Simulation summary

[r2SCAN] LiHf3N4(0001) surface [R-3m, #166]: surface energy σ = 0.84 J m-2
[r2SCAN] Be4GeAs4(111) surface [P-43m, #215]: surface energy σ = 0.57 J m-2
[r2SCAN] BeB2O4(103) surface [I-4, #82]: surface energy σ = 1.35 J m-2
[r2SCAN] TbCoGe2 [Cmcm], (131) surface, no spin: surface energy σ = 1.24 J m-2
[PBEsol] Li13Zn11N12(212) surface [P1, #1]: surface energy σ = 0.89 J m-2
[r2SCAN] Pb15Zr16O45(TeO3) [P1], (011) surface: surface energy σ = 0.98 J m-2
[r2SCAN] K4Bi3SbO12(21-31) surface [R3, #146] (remark: may be polar): surface energy σ = 0.76 J m-2
[r2SCAN] RbAgZrTeS2(21-1) surface [P21/m, #11]: surface energy σ = 0.24 J m-2
[r2SCAN] Ag3VO4 [C2/c], (31-2) surface: surface energy σ = 0.49 J m-2
[r2SCAN] PbAs2O6(0001) surface [P-31m, #162]: surface energy σ = 0.46 J m-2
[r2SCAN] Be3GePN5(001) surface [C2, #5]: surface energy σ = 2.57 J m-2
[r2SCAN+U] α-Al2O3 [R-3c], (0001) surface: surface energy σ = 1.88 J m-2 [experiment: Al2O3 (R-3c): mean surface energy = 1 J/m² (from equilibrium with liquid nickel, sessile drop)]